First-principles data

Task: estimate the PBEsol on HSE06 geometries result for Ca on Al's site next to a vacancy of N in wurtzite AlN [P63mc] (charge +1, spin 1/2, about Cs symmetry, nucleus: N with 4 Al at 1.85 to 1.91 Å, 1.85 Å from the atom with the most spin, mean of 2 alike).
Answer: a_iso(¹⁴N) 7.19 MHz, nitrogen-14 anisotropic hyperfine parameter (A∥ − a)/2 1.81 MHz, ¹⁴N quadrupole coupling constant e²qQ/h 0.43 MHz and spin density integrated over the atom's Voronoi cell 0.036 electrons

Task: estimate the DD-PBE0 on HSE06 geometries result for a silicon-for-boron substitution next to a vacant nitrogen site (SiB–VN) in BN [F-43m, #216] (charge +1, spin 1/2, about Cs symmetry, nucleus: N with 3 B at 1.55 to 1.58 Å and 1 Si at 1.81 Å, 2.97 Å from the atom with the most spin, mean of 2 alike).
Answer: a_iso(¹⁴N) 9.89 MHz, nitrogen-14 anisotropic hyperfine parameter (A∥ − a)/2 1.41 MHz, ¹⁴N quadrupole coupling constant e²qQ/h -0.83 MHz and spin density integrated over the atom's Voronoi cell 0.024 electrons

Task: estimate the PBEsol on HSE06 geometries result for interstitial Rh in wurtzite GaN [P63mc] (charge +2, spin 1/2, about Cs symmetry, nucleus: N with 4 Ga at 1.94 to 2.06 Å and 1 Rh at 2.28 Å, 2.28 Å from the atom with the most spin).
Answer: a_iso(¹⁴N) 40.9 MHz, nitrogen-14 anisotropic hyperfine parameter (A∥ − a)/2 5.13 MHz, ¹⁴N quadrupole coupling constant e²qQ/h 0.88 MHz and spin density integrated over the atom's Voronoi cell 0.112 electrons